Simulation summary

1. pre-reaction complex of the gas-phase oxidative addition PtCl₂(CO) + PH₃ → PtH(PH₂)Cl₂(CO), singlet spin state: PBE0-D3(BJ)//ωB97X-D3(BJ) (remark: not checked against measurements) H_rel (298 K, separated reactants as zero) -201.7 kJ/mol
2. cleavage by H₃PO₄ in water of the Si-O bond linking Si(CH₂Cl)(CH₃)₂ and OSiH₃ in a cluster model of a silylated oxide or low-k film, 3 additional explicit water molecules, 1 M etchant, direct pathway without adduct formation: B3LYP-D4/C-PCM (remark: this method missed its lab check) free-energy increase ΔG at 25 °C between the two states identified by ωB97M-V as setting the barrier 112.7 kJ/mol
3. Sb diffusion along the Σ5(310)[001] STGB in fcc Rh: RPBE (remark: the same calculation in r2SCAN missed its lab check) activation energy for migration of the Sb–vacancy pair on Rh sites along [001] 1.18 eV, activation energy for migration of the Sb–vacancy pair on Rh sites along [13̄0] 1.21 eV, barrier to antimony migration by an interstitial or interstitialcy mechanism along [13̄0] 0.57 eV
4. bare (111)-oriented iridium surface, W atom (in Cl4W; bonded to 4 Cl, and to 2 Ir of the surface) of the adsorbed product of the step WCl5 → WCl4* + Cl*, coverage = 0.98/nm2: r²SCAN+rVV10 (remark: the product may have lower forms) shortest W-Cl bond distance 2.28 Å, longest W-Cl bond distance 2.42 Å, shortest W(adsorbate)–Ir(surface) bond length 2.34 Å, largest W(adsorbate)–Ir(surface) bond distance 2.77 Å, vertical position with respect to the top non-H surface atom prior to adsorption 2.2 Å
5. bilayer MoSi₂N₄ in the parallel AbBcBbA BcCaCcB configuration, compressive normal stress of 4 GPa across the layers, letters run bottom to top, capital letters denote anions: optB86b-vdW (remark: not checked against measurements) valence band maximum with respect to the top-surface vacuum level -5.173 eV, CBM energy referenced to the top-surface vacuum level -3.755 eV
6. amorphous In-Ga-Zn oxide (In:Ga:Zn = 2:1:1), Ga atom (bonded to 5 O at 1.89 to 2.02 Å), defect-free, quenched sample 8: HSE06 on r²SCAN geometries (remark: such values missed their lab check; a learned potential made the glass) ⁷¹Ga C_Q 17.0 MHz
7. monoclinic hafnium(IV) oxide, Fᵢ–Ba_Hf center, -3 charge state, on the oxygen site with 3 hafnium neighbors between 2.04 and 2.14 Å: r2SCAN (remark: such values missed their lab check, which had only other elements) initial-state Hf 4f core-level binding energy shift relative to the pristine crystal for an atom 2.2 Å from the defect center -0.64 eV, initial-state Hf 4f core-level binding energy shift relative to the pristine crystal for an atom 2.4 Å from the defect center -0.63 eV, initial-state Hf 4f core-level binding energy shift relative to the pristine crystal for an atom 3.5 Å from the defect center -0.27 eV
8. AlN (P63mc), interstitial C at the threading mixed (a+c) dislocation, Burgers vector 1/3⟨11-23⟩, line along [0001], glide plane (1-100), lowest core structure found, one defect per 10.0 Å of line: r2SCAN nearest-neighbor distance of C in bulk, q = 0 1.31 Å, Löwdin partial charge of C in the bulk for the 0 charge state -0.50 e, Hirshfeld magnetic moment of C in the bulk in charge state 0 0.67 μ_B, ΔV_rel (bulk, q = 0) 13.1 Å3